Within rev-vdW-DF2, an ordered monolayer of the amine C8H19N (R-NH2 → RNH2*, R = octyl) on bare Pd(111) surface (remark: this kind of calculation missed its lab check; r2SCAN+rVV10's magnetism here may be an artefact) is found to have a most stable coverage by energy per molecule (among 3.81, 4.36 and 5.09) of 3.81 molecules/nm².
An ordered monolayer of the aminosilane C15H35NSi (O-H* + R-SiMe2(NMe2) → O-SiMe2R* + HNMe2, R = undecyl) on OH-terminated 4H-SiC(0001), one OH per outermost Si atom was studied in rev-vdW-DF2 (remark: this kind of calculation missed its lab check; on the hexagonally stacked one of this polytype's two terraces; at one density or more, the reference surface relaxed to a lower form), where its most stable coverage by energy per molecule (among 2.04, 2.44 and 3.05) equals 2.04 molecules/nm².
An ordered monolayer of the thiol C11H22S (R-SH → RS* + ½ H2, R = undec-10-enyl) on bare (110) surface of NiAl was studied in rev-vdW-DF2 (remark: this kind of calculation missed its lab check), where its grafting density that minimizes the energy per molecule (candidates 3.46 and 4.33) equals 3.46 molecules/nm².
An ordered monolayer of the silanetriol C8H20O3Si (O-H* + R-Si(OH)3 → O-Si(OH)2R* + H2O, R = octyl) on m-ZrO2(-111) (hydroxylated, 4.5 bridging OH per nm²) was studied in optB88-vdW on rev-vdW-DF2 geometries (remark: this kind of calculation missed its lab check; the silanes aren't cross-linked; at one density or more, includes a rearrangement of the surface; at one density or more, protons moved, so the layer isn't quite the equation's product), where its grafting density that minimizes the energy per molecule (candidates 2.25 and 4.51) equals 2.25 molecules/nm².
Within rev-vdW-DF2, an ordered monolayer of the phosphonic acid C18H39O3P (R-PO(OH)2 → RPO3H* + ½ H2, R = octadecyl) on bare Cu(110) (remark: this kind of calculation missed its lab check) is found to have a most stable coverage by energy per molecule (among 3.19, 3.72 and 4.46) of 4.46 molecules/nm².
Within optB88-vdW on rev-vdW-DF2 geometries, an ordered monolayer of the carboxylic acid C9H18O2 (R-COOH → RCOO* + ½ H2, R = octyl) on bare Re(0001) surface (remark: this kind of calculation missed its lab check) is found to have a most stable coverage by energy per molecule (among 3.81, 4.36 and 5.08) of 4.36 molecules/nm².
Within rev-vdW-DF2, an ordered monolayer of the phosphonic acid C8H19O3P (R-PO(OH)2 → RPO3* + H2, R = octyl) on bare Ni(111) surface (remark: this kind of calculation missed its lab check) is found to have a most stable coverage by energy per molecule (among 3.21, 3.85 and 4.81) of 3.21 molecules/nm².
Within BEEF-vdW on rev-vdW-DF2 geometries, an ordered monolayer of the amine C4H11N (R-NH2 → RNH2*, R = butyl) on clean β-Mo2N-structure W2N(001), tetragonal phase (remark: this kind of calculation missed its lab check) is found to have a grafting density that minimizes the energy per molecule (candidates 3.64 and 5.46) of 3.64 molecules/nm².